| Formula | Space group | System | Functional | Remark | Result |
|---|---|---|---|---|---|
| Si–N bond cleavage in Si(NH₂)₃-NHSi(CH₃)₃ (a cluster model of SiCN) by H₃PO₄ in aqueous solution | - | 3 further explicit waters, etchant at 1 mol/L, associative path | ωB97M-V/SMD//B3LYP-D4 | this method missed its lab check | Gibbs free energy of intermediate 7 (adduct) relative to the separated reactants at 25 °C -99.2 kJ mol⁻¹; Gibbs energy of the eighth transition state relative to the separated reactants (H transfer, 25 °C) -70.6 kJ/mol; Gibbs energy of the eighth intermediate relative to the separated reactants (adduct, 25 °C) -74.8 kJ/mol; Gibbs energy of the ninth transition state relative to the separated reactants (Si-N breaks, 25 °C) -54.8 kJ/mol; ΔGPC relative to isolated reactants (T = 25 °C) -112.6 kJ mol⁻¹ |
| low-density amorphous SiO₂ network | - | one CH4 molecule | r2SCAN on r2SCAN+rVV10 geometries | not checked against measurements; the glass is a bond-switching model | median percolation barrier for permeation through 5 glass cells, each measured from the free gas 0.33 eV; median diffusion barrier over 5 cells (highest point on the lowest-barrier path through the glass, relative to the lowest-energy site) 0.46 eV |
| gas-phase dissociative ionization e⁻ + Al(O)Me → AlO + CH3⁺ + 2 e⁻ | - | - | B2GP-PLYP-D3(BJ)//ωB97X-D3(BJ) | not checked against measurements | thermochemical onset at 0 K 13.00 eV |
| monoclinic hafnium dioxide | P2₁/c | N_O defect, on the O site with 3 Hf neighbours at a mean 2.08 Å, net spin 1 μB at charge +2 and 0 μB at charge +1, in a metastable form at charge +1 | DFT-r2SCAN | it has rearranged away from the named sites; one charge is never the lowest (negative U); such energies were too low in their lab check | vertical PL energy, conduction band electron captured by the defect at q = +2 2.03 eV |
| C at the coincidence interface of Ir(111) with two sheets of graphene | - | one solute atom per 0.83 nm², matched at 13:16 surface cells, rotated by 13.9°, graphene strained by -0.5% and -0.5% | rev-vdW-DF2 | the same calculation in r2SCAN missed its lab check; an idealized interface, with no sites tried inside the graphene | Rice-Wang change in work of separation per solute atom, solute on the Ir fracture surface (negative if embrittling) -0.12 eV |
| MoSi₂ (molybdenum disilicide) | I4/mmm | vacancy-mediated migration of Al, on Si's site, paired with a vacancy of Si | optB86b-vdW on r2SCAN geometries | the same calculation in r2SCAN missed its lab check; may not be converged with the cell's size | activation energy of diffusion at a fixed vacancy concentration 0.66 eV |
| monoclinic zirconium oxide | - | nearest-neighbor Mg_Zr–V_O pair, in its lowest form at each charge | DD-r2SCAN | a doubtful electronic state; not checked against measurements | charge-state transition level (0/1-) referenced to the VBM 4.68 eV; pressure coefficient of ε(0/-1) − EV 6 meV/GPa; d[EC − ε(0/-1)]/dP -4 meV/GPa |
| reaction HfOI₂(g) + e⁻ → HfI₂(g) + O⁻(g) | - | - | r2SCAN-D4//ωB97X-D3(BJ) | not checked against measurements | thermochemical onset at 0 K 6.16 eV |
| a single Ir adatom on Cu(111) | - | - | transition-state theory on PBEsol with r2SCAN+rVV10's prefactor | the same calculation in r2SCAN+rVV10 missed its lab check on barriers; only a scale, as the barrier is under 3 kT | jump rate per path along the easiest diffusion direction at 100 °C 1e+11 s⁻¹; jump rate per path along the easiest diffusion direction at 250 °C 2.3e+11 s⁻¹; jump rate per path along the easiest diffusion direction at 400 °C 3.6e+11 s⁻¹ |
| low-density a-InGaZnO₄ (ρ = 4.75 g/cm³) | - | O atom (bonded to 2 In, 1 Ga and 1 Zn at 2.03 to 2.21 Å), defect-free, quenched sample 1 | r2SCAN with semicore states | such values missed their lab check; a learned potential made the glass | nuclear quadrupole coupling constant C_Q of ¹⁷O -1.51 MHz |
| gas-phase reaction PMe3 + NH3 → PMe2(NH2) + CH4 | - | - | transition-state theory on r2SCAN-D4//PBE0-D3(BJ) | not checked against measurements; the barrier from the reactants' complex may be much higher | log10 of the rate per molecule in s⁻¹ at a co-reactant partial pressure of 100 Pa and 200 °C -27.0; log10 of the rate per molecule in s⁻¹ at a co-reactant partial pressure of 100 Pa and 300 °C -21.7; log10 of the rate per molecule in s⁻¹ at a co-reactant partial pressure of 100 Pa and 400 °C -17.9 |
| BF₂ adsorbed on the Mo(321) surface | - | - | rev-vdW-DF2 | - | net atoms-in-molecules (AIM) charge of the adsorbate -0.66 e; ΔΦ upon adsorption (1 adsorbate per 1.11 nm²) 0.15 eV; highest adsorbate normal-mode frequency (harmonic approximation) 1004 cm⁻¹ |
| Mo_2 cluster on monolayer MoSe₂ | - | unreacted with the surface | r2SCAN+rVV10 | this method missed its lab check; rests on an intact structure that is metastable against reacting with the surface | energy of the heaped or upright form less the flat-lying form 0.15 eV |
| Si₃N₄ on (1-100)-oriented GaN | - | Ga atom (bonded to 1 H at 1.54 Å and 3 N at 1.97 to 2.00 Å; 0.7 Å into the GaN from the interface) in a stack | PBEsol ΔSCF on HSE06 geometries | atoms' shifts narrowly missed their lab check; one small model of the interface | Ga 2p CLS vs. mean BE inside GaN -0.23 eV; initial-state Ga 2p CLS (vs. GaN interior average) -0.18 eV; total minus initial-state Ga 2p core-level shift (both relative to the mean line inside the GaN) -0.05 eV |
| α-Al2O3 | R-3c | C on Al's site next to F on O's site, charge 0, C1 symmetry, atom: the defect's F, with 3 Al as neighbours | DFT-r2SCAN | - | on-site force constant along the stiffest axis (all other atoms fixed) 15.9 eV/Å²; on-site force constant along the intermediate principal axis (all other atoms fixed) 9.54 eV/Å²; self-force constant along the softest principal axis with the rest of the lattice frozen 6.32 eV/Å² |
| 4H-silicon carbide | - | nearest-neighbor V_Si–Oᵢ pair, 4H polytype, charge -1, spin 1/2, on the hexagonal site of Si, about Cs symmetry | DFT-HSE06 | - | combined contribution of all carbon atoms to the net spin magnetisation 0.89 electrons; combined contribution of all oxygen atoms to the net spin magnetisation 0.05 electrons; combined contribution of all silicon atoms to the net spin magnetisation 0.06 electrons |
| Sn in place of one Ni atom 4.0 Å below the Ni/Si-terminated NiSi(111) surface | - | axes b < a < c | BEEF-vdW on rescaled rev-vdW-DF2 geometries | the same calculation in rev-vdW-DF2 missed its lab check on pure metals; metastable, as a structure with a displaced host atom lies over 1 eV lower | substitution energy (Sn taken from solid α-Sn, Ni returned to ferromagnetic solid Ni) 3.79 eV |
| otherwise H-covered InN(0001)-2×2 with N adatoms | - | reaction NH2* + H* → NH3(g) (recombinative desorption) at an adatom and the nearest rest atom (N-H and In-NH2), 1.30 nm² cell | HSE06-D3(BJ)//r2SCAN+rVV10 | r2SCAN+rVV10 missed its lab check on barriers | ΔE‡ 1.98 eV; reverse barrier height with respect to the products in their adsorbed state 0.30 eV |
| amorphous Si₃N₄ with surface densities of 4.3 NH₂ and 4.3 NH per nm² | - | HfCl4 adsorbed on a full inhibitor layer of butanoic acid (bound by nPrCOOH + NH2* → C4H7O2* + NH3; 4.3 per nm²), 1.16 nm² cell | transition-state theory on HSE06-D3(BJ)//r2SCAN+rVV10 | not checked against measurements; one patch of a glass that a learned potential made; the slab has a lower form; with estimated vibrations | Arrhenius activation energy for molecular desorption (250 °C) 1.33 eV; log10 of the first-order rate constant for molecular desorption in s⁻¹ at 150 °C 3.0; log10 of the first-order rate constant for molecular desorption in s⁻¹ at 250 °C 6.0; log10 of the first-order rate constant for molecular desorption in s⁻¹ at 350 °C 8.1 |
| gas-phase reaction Hf(CH3O)(MeCp)2(CH3) + Si(NH2)4 → Hf(NHSi(NH2)3)(CH3O)(MeCp)2 + CH4 | - | second reactant: a molecular model of an amino group; surface modeled: silicon nitride | transition-state theory with Eckart tunneling on r2SCAN-D4//ωB97X-D3(BJ) | not checked against measurements | log10 of the bimolecular rate constant in cm³/(molecule·s) at 100 °C (high-pressure limit) -25.7; log10 of the bimolecular rate constant in cm³/(molecule·s) at 200 °C (high-pressure limit) -23.9; log10 of the bimolecular rate constant in cm³/(molecule·s) at 300 °C (high-pressure limit) -22.6; log10 of the bimolecular rate constant in cm³/(molecule·s) at 400 °C (high-pressure limit) -21.6 |
| isolated neutral H–Nb atom pair | - | lowest electronic state found, relative to the separate atoms | scalar-relativistic ωB97M-V | not checked against measurements | interaction potential at an internuclear distance of 1.2 Å 1.170 eV; interaction potential at an internuclear distance of 1.3 Å -0.467 eV; interaction potential at an internuclear distance of 1.4 Å -1.530 eV |
| gaseous Ni(CO)3(N2)⁺ | - | doublet, cation of: tricarbonyl(dinitrogen)nickel | ωB97X-D3(BJ) | - | ZPE 0.813 eV |
| isolated neutral Ni–Pt atom pair | - | lowest electronic state found, head-on collision, by centre-of-mass energy | scalar-relativistic ωB97M-V | not checked against measurements | minimum internuclear distance at a collision energy of 300 eV 0.868 Å; minimum internuclear distance at a collision energy of 1000 eV 0.654 Å; minimum internuclear distance at a collision energy of 3000 eV 0.4801 Å |
| SiMe3(NHSiMe3) adsorbed on Ru(0001), with a full layer of H in fcc hollows | - | coverage 0.99 per nm², intact | r2SCAN+rVV10 | not checked against measurements | ΔE_ads (negative means binding) -0.66 eV |